Computed values

With r2SCAN on r2SCAN+rVV10 geometries, we obtain for a substrate-free ZrO2 film 4 cation layers thick, cut parallel to the (010) plane of the antipolar Pbca crystal (indexed on a 10.1 × 5.3 × 5.1 Å cell, bare) (remark: not checked against measurements; it may have no barrier to the lower form; only metastable) a specific surface energy (mean of both faces) of 1.7 J/m2, an energy measured from that of the bulk P21/c monoclinic structure of 712.5 meV per cation and a magnitude of the vacuum-level step across the film of 0.00 eV. Calculations on a Ga atom (bonded to 4 O; to 6 O without the defect; 2.18 Å from the defect) at an O vacancy with one H 3.4 Å away (charge +1; as H on metal; the missing O was bonded to 1 In and 3 Ga; the metals nearest to the vacant site are Ga at 1.8 Å, Ga at 2.0 Å, Ga at 2.2 Å, In at 2.7 Å and Ga at 3.3 Å) in amorphous In-Ga-O with In:Ga = 1:2 with LAK on r2SCAN geometries (remark: such values missed their lab check; a learned potential made the glass) yield a ⁷¹Ga C_Q of 16.7 MHz. With r2SCAN+rVV10 in VASP, we obtain for F2 adsorbed on hydroxylated wurtzite ZnO(10-10), with 3.0 terminal OH, 3.0 bridging OH and 3.0 H2O per nm² (coverage 0.75 per nm², intact) (remark: not checked against measurements; at best metastable, as a reacted form is lower in r2SCAN+rVV10) an adsorption energy E_ads (negative = exothermic) of -0.26 eV. With r2SCAN on HSE06 geometries, we obtain for the carbon-silicon pair (C_N–Si_Al) in aluminum nitride (AlN) (charge +1, spin 1/2, about Cs symmetry, nucleus: Al with 3 N at 1.86 to 1.87 Å and 1 C at 2.11 Å, 2.11 Å from the atom with the most spin) a ²⁷Al nuclear quadrupole coupling constant (NQCC) of 13.0 MHz and a ∫(ρ↑ − ρ↓) dV over the atom's Voronoi cell of 0.071 electrons. Calculations on interstitial Ir in α-Al2O3 (R-3c) (charge -2, spin 1/2, about C1 symmetry, nucleus: O with 3 Al at 1.81 to 1.92 Å and 1 Ir at 2.31 Å, part of the defect, 2.31 Å from the atom with the most spin) with HSE06 hybrid DFT (remark: a lower, rearranged state exists) yield a principal component of A(¹⁷O) with the smallest absolute value of -79.9 MHz, an intermediate-magnitude principal value of the ¹⁷O hyperfine tensor of -80.4 MHz, a largest-magnitude principal value of the ¹⁷O hyperfine tensor of -160 MHz and a core-polarisation term of the isotropic ¹⁷O HFCC of 20.7 MHz. Calculations on the tin-tantalum pair (Sn_Hf–Ta_Hf) in baddeleyite-type hafnium oxide (charge 0, spin 1/2, about C1 symmetry, nucleus: O with 3 Hf at 2.10 to 2.21 Å and 1 Sn at 2.36 Å, 2.36 Å from the atom with the most spin) with DD-PBE0 on HSE06 geometries (remark: this charge is never the stable one) yield a ¹⁷O isotropic hyperfine coupling constant of -64.9 MHz, an anisotropic part b of the ¹⁷O hyperfine interaction (A∥ = a_iso + 2b) of -7.15 MHz, a quadrupolar coupling constant χ of oxygen-17 of -1.41 MHz and a ∫(ρ↑ − ρ↓) dV over the atom's Voronoi cell of 0.061 electrons. Calculations on the aluminum-calcium pair (Al_Ga–Ca_Ga) in gallium nitride (GaN) (charge 0, spin 1/2, about C1 symmetry, nucleus: Ga with 4 N at 1.93 to 1.95 Å, 3.38 Å from the atom with the most spin) with DD-PBE0 on HSE06 geometries (remark: the isotropic part lacks core polarization) yield a Fermi contact term for ⁶⁹Ga of -12.4 MHz and an anisotropic part (A∥ − a_iso)/2 of the ⁶⁹Ga hyperfine interaction of 0.52 MHz. With DD-r2SCAN, we obtain for F on C's site next to Ge on Si's site in 4H-SiC (P63mc) (in its lowest form at each charge) (remark: not checked against measurements) a V_rel (q = 0) of 8.5 Å^3, a slope of the defect formation energy versus biaxial strain in the (001) plane (tensile positive) for charge state 0 of -96 meV/%, a minimum ∂E_form/∂ε over orientations, uniaxial tension along [100] with lateral relaxation, charge state 0 of -102 meV/% and a strain derivative of the defect formation energy for uniaxial stress along [100] (tensile strain positive), charge state 0, maximum over defect orientations of 86 meV/%.